Calculated properties

Within DFT-r2SCAN, the IrSnTe₄(010) surface [C2/m, monoclinic] (slab thickness = 6.1 Å) (remark: doubtful: it includes the strain energy of another functional's geometry) is found to have an E_surf of 0.6 J/m².